| compound | symmetry | case | theory | remark | result |
|---|---|---|---|---|---|
| Al5N2Sb2P | Cm | - | PBEsol | doubtful | ΔH_mix relative to Al5N2P3 (Imm2) and Al5N2Sb3 (Imm2) 26.40 meV atom⁻¹ |
| K2LuInO4 | P2/m | - | PBEsol | - | K0 94 GPa |
| AlCdPt2In2 | P-4m2 | - | PET-OMAD-S (machine-learned potential) | - | C44 24.51 GPa; Poisson's ratio νH in the Hill approximation 0.402; polycrystalline longitudinal sound velocity 3.613 km s⁻¹; polycrystalline transverse sound velocity 1.461 km s⁻¹; Debye temperature (elastic) 180.1 K |
| intermetallic NbMoCu6 | P4/mmm | same cell size and shape as NbMoAl6 | HSE06 | - | calculated band gap 0.00 eV |
| GeSi9C2 | Pmm2 | uniaxially strained by +2.4% along [100] | GFN1-xTB (tight binding) | - | total energy per atom referenced to zero strain 5.022 meV atom⁻¹; uniaxial stress σ (positive in tension) 3.719 GPa |
| AgCu | P63/mmc | on the lattice of SnCu | PBEsol | - | D(E) averaged from about 0.2 eV below to about 0.2 eV above EF 0.299 states/eV per atom; Fermi-surface average of vF 8.098 10⁵ m/s |
| Hg6Se5S | C2 | - | LDA | - | E_form -0.20 eV per atom |
| ScNbB2 | Amm2 | - | optB88-vdW | - | D(E) averaged from about 0.2 eV below to about 0.2 eV above EF 0.640 states/eV per atom; Fermi-surface average of vF 3.233 10⁵ m/s |